First-principles data

## oxygen interstitial close to the amorphous HfO₂/amorphous In₃GaZn₂O₈ interface, 2.8 Å into the amorphous HfO2 from interface 1, bonded to 3 Hf + 1 O at charge +2, bonded to 3 Hf at charge -2
HSE06 results
remark: one site in one model; a metastable level; the glass itself may hold the carrier; includes a wider rearrangement of the stack; the defect moves or rebonds away from this site; this method missed its lab check
ΔQ (-1/-2): 5.7 amu^½ Å

## diamond cubic Si (space group Fd-3m), interstitial Cu, net spin 0 μB at charge +1 and 1 μB at charge 0
r2SCAN results
remark: depends on the cell's size
ΔQ (+1/0): 0.22 amu^½ Å
largest atomic displacement between the +1 and 0 charge states: 0.01 Å

## β-N₄Si₃, pair made of a N vacancy and Ge incorporated on the Si sublattice (V_N–Ge_Si), on the N site with 3 Si neighbours at a mean 1.73 Å, net spin 0 μB at charge +1 and 1 μB at charge 0, in a metastable form at charge +1
r2SCAN results
ΔQ (+1/0): 2.16 amu^½ Å
largest atomic displacement between the +1 and 0 charge states: 0.19 Å

## α-quartz SiO2 (space group P3221), interstitial K, net spin 1 μB at charge 0 and 0 μB at charge -1, in a metastable form at charge -1
r2SCAN results
remark: one charge is never the lowest (negative U)
ΔQ (0/-1): 3.77 amu^½ Å
largest atomic displacement between the 0 and -1 charge states: 0.28 Å

## monoclinic HfO2 (space group P21/c), interstitial F next to interstitial H, net spin 1 μB at charge -1 and 0 μB at charge -2, in a metastable form at charge -1
HISS results
remark: one charge is never the lowest (negative U); the pair isn't bound at some charges
ΔQ (-1/-2): 3.48 amu^½ Å
largest atomic displacement between the -1 and -2 charge states: 0.48 Å

## 4H-SiC (space group P63mc), Nb on Si's site, on the quasi-cubic site of Si, net spin 0 μB at charge +1 and 1 μB at charge 0
DD-r²SCAN results
ΔQ (+1/0): 1.05 amu^½ Å
largest atomic displacement between the +1 and 0 charge states: 0.09 Å

## wurtzite GaN (space group P63mc), Pd on Ga's site, net spin 3 μB at charge 0 and 2 μB at charge -1
HSE06 results
ΔQ (0/-1): 1.25 amu^½ Å
largest atomic displacement between the 0 and -1 charge states: 0.17 Å

## zinc-blende Si₀.₅Ge₀.₅ (space group #216), Fe incorporated on the Si sublattice (Fe_Si), an ordered alloy, net spin 5 μB at charge -1 and 4 μB at charge -2
DD-r²SCAN results
ΔQ (-1/-2): 0.81 amu^½ Å
largest atomic displacement between the -1 and -2 charge states: 0.03 Å

## monoclinic O₂Zr (space group #14), S incorporated on the O sublattice (S_O), on the O site with 3 Zr neighbours at a mean 2.09 Å, net spin 0 μB at charge +4 and 1 μB at charge +3
HISS results
remark: it has rearranged away from the named sites; one charge is never the lowest (negative U)
ΔQ (+4/+3): 4.91 amu^½ Å
largest atomic displacement between the +4 and +3 charge states: 0.61 Å

## O vacancy near the SiO₂/strained-Si₀.₇₅Ge₀.₂₅(110) interface, strain set by Si, 5.5 Å into the amorphous SiO2 from interface 2, at a site bonded to 2 Si
HSE06 results
remark: one site in one model; one charge is only metastable; not converged with the cell's size; this method missed its lab check
ΔQ (+2/+1): 4.1 amu^½ Å

## interstitial H near the interfaces of the Si(110)/SiO₂/HfO₂ stack, 1.7 Å into the amorphous HfO2 from interface 3, the second interface of SiO2 with HfO2, bonded to 1 O at charge +1, bonded to 2 Hf at charge -1
HSE06 results
remark: one site in one model; one charge is only metastable; this method missed its lab check; includes rebonding
ΔQ (+1/-1): 10.0 amu^½ Å

## InGaZnO4 (space group P2/m), W on In's site next to interstitial H, with its cations ordered, on the In site with 6 O neighbours at a mean 2.19 Å, net spin 1 μB at charge +3 and 2 μB at charge +2
r2SCAN results
remark: the pair isn't bound at some charges
ΔQ (+3/+2): 1.82 amu^½ Å
largest atomic displacement between the +3 and +2 charge states: 0.09 Å

## α-Al₂O₃, interstitial O (Oᵢ), net spin 1 μB at charge +1 and 0 μB at charge 0
HISS results
ΔQ (+1/0): 3.81 amu^½ Å
largest atomic displacement between the +1 and 0 charge states: 0.51 Å

## interstitial H near the interface of nitrided SiO2 on 4H-SiC(11-20), 3.8 Å into the 4H-SiC from interface 2, bonded to 1 C + 1 Si at charge +1, bonded to 3 Si at charge -1
HSE06 results
remark: one site in one model; this method missed its lab check; includes rebonding
ΔQ (+1/-1): 3.1 amu^½ Å

## hydrogen interstitial close to the amorphous Al₂O₃/amorphous In₃GaZn₂O₈ interface, 0.5 Å into the amorphous In3GaZn2O8 from interface 1, bonded to 1 O at charge +1, bonded to 1 Ga + 1 Zn at charge -1
HSE06 results
remark: one site in one model; one charge is only metastable; this method missed its lab check; includes rebonding
ΔQ (+1/-1): 9.9 amu^½ Å

## rutile (O₂Ti), Ag incorporated on the Ti sublattice (Ag_Ti), net spin 0 μB at charge -1 and 1 μB at charge -2, in a metastable form at charge -2
DD-r²SCAN results
remark: the spin is unsure; depends on the cell's size
ΔQ (-1/-2): 2.86 amu^½ Å
largest atomic displacement between the -1 and -2 charge states: 0.26 Å

## HfSiO4 (space group I41/amd), P on Si's site, net spin 0 μB at charge -1 and 1 μB at charge -2
HISS results
remark: it has rearranged away from the named sites; one charge is never the lowest (negative U)
ΔQ (-1/-2): 3.82 amu^½ Å
largest atomic displacement between the -1 and -2 charge states: 0.45 Å

## cubic diamond (C), Hg on a lattice site (Hg_C), net spin 3 μB at charge +1 and 2 μB at charge 0
HSE06 results
remark: the spin is unsure
ΔQ (+1/0): 0.90 amu^½ Å
largest atomic displacement between the +1 and 0 charge states: 0.05 Å

## oxygen vacancy near the interface between a HfO₂/SiO₂ stack and Si₀.₇₅Ge₀.₂₅(001) strained to the silicon lattice, 0.1 Å into the amorphous SiO2 from interface 1, the upper (001) face of Si0.75Ge0.25 against SiO2, at a site bonded to 2 Si
HSE06 results
remark: one site in one model; one charge is only metastable; this method missed its lab check; includes rebonding
ΔQ (0/-2): 10.4 amu^½ Å